Simulation summary

With DFT-r2SCAN, we obtain for ZrCrFe (Amm2) an electrons per atom (filled shells, Zr 4d) of 3.2, a band centre from the Fermi level (filled shells, Zr 4d) of -1.86 eV, an electrons per atom (filled shells, Cr 3d) of 5.1, a band centre from the Fermi level (filled shells, Cr 3d) of -2.04 eV, an electrons per atom (filled shells, Fe 3d) of 6.7 and a band centre from the Fermi level (filled shells, Fe 3d) of -2.74 eV.
With r²SCAN+rVV10, we obtain for SrPaUS6 (P-31c) a mean electron mass of 15.00 m_e.
Calculations on Sc3FeZn2 (P4/mmm) with DFT-r2SCAN yield an energy of formation of -0.25 eV/atom.
With DFT-r2SCAN, we obtain for CsNbO3 (P21/c) an electrons per atom (filled shells, Cs 5p) of 5.9, a band centre from the valence band top (filled shells, Cs 5p) of -6.52 eV, an electrons per atom (filled shells, Nb 4d) of 2.6, a band centre from the valence band top (filled shells, Nb 4d) of -2.98 eV, an electrons per atom (filled shells, O 2p) of 4.9 and a band centre from the valence band top (filled shells, O 2p) of -1.70 eV.
Calculations on Fr4InSbCl12 (P4/mmm) with r²SCAN+rVV10 yield an energy of formation of -1.76 eV/atom.
Calculations on Cs3Pu(PO4)2 (C2/m) with DFT-r2SCAN yield a mean electron mass of 21.00 m_e.
With r²SCAN+rVV10, we obtain for In3ZrSe6 (P2_1/m) a plasma frequency of 1.04 eV, a rms Fermi velocity of 1.92 ×10⁵ m/s, a resistivity times mean free path of 127 ×10⁻¹⁶ Ω m², a lowest plasma frequency of 0.27 eV, a highest plasma frequency of 1.75 eV and a resistivity times mean free path along best axis of 50.3 ×10⁻¹⁶ Ω m².
Calculations on SrCaPt2Sn4 (Amm2) with DFT-r2SCAN yield a reflectance (450 nm) of 50 %, a reflectance (550 nm) of 49 %, a reflectance (633 nm) of 47 % and a reflectance (650 nm) of 47 %.
With DFT-r2SCAN, we obtain for NiRh4Pt5 (Pmmm) a volume of 14.3 Å³/atom.
With DFT-HSE06, we obtain for LaIrO5 (P-1) an electron mass in the lightest direction of 0.60 m_e, an electron mass in the heaviest direction of 2.7 m_e, an electron density of states mass of 1.1 m_e, an effective density of conduction states at 300 K of 3e+19 per cm³, a hole mass of 3.7 m_e and a hole mass in the lightest direction of 1.8 m_e.
With DFT-r2SCAN, we obtain for Cu2ZnSiSe4 (I-4) a shear modulus of 31.8 GPa, a Young's modulus of 83.0 GPa, a Poisson ratio of 0.31, a density of 5.27 g/cm³, a hydrostatic bulk modulus of 71.3 GPa and a universal anisotropy index of 0.73. Experiment gives Cu2ZnSiSe4 (orthorhombic wurtz-stannite, Pmn21) a density of 5.25 g/cm³ (calculated from X-ray cell).
Calculations on the 119Sn Mössbauer spectrum of Y4Nb2Sn3C3 (C2/c) with DFT-r2SCAN yield a mean isomer shift against CaSnO3 or SnO2 of 2.10 mm/s.
With r²SCAN+rVV10, we obtain for C16H6O8Zn2 (C2/c) an electrons per atom (filled shells, O 2p) of 4.8 and a band centre from the valence band top (filled shells, O 2p) of -3.63 eV.
With r²SCAN+U shifted to the HSE06 gap, we obtain for BaNiCo3O8 (R-3m) a refractive index at 589 nm (across c) of 2.18 and a refractive index at 589 nm (along c) of 2.21.
With r²SCAN+rVV10 shifted to the HSE06 gap, we obtain for K2NaTlAs2 (Ibam) a refractive index at long wavelengths of 2.99, an electronic permittivity of 8.96, a refractive index at 589 nm of 3.50, a birefringence at long wavelengths of 0.262, a birefringence at 589 nm of 1.163 and an onset of direct absorption at 1 per μm of 1.12 eV.
Calculations on CuUCl6 (C2/m) with r²SCAN+rVV10 yield an energy above hull of 19 meV/atom, a cohesive energy of 3.91 eV/atom, a density of 4.29 g/cm³ and a formation energy with spin-orbit coupling of -1.676 eV/atom.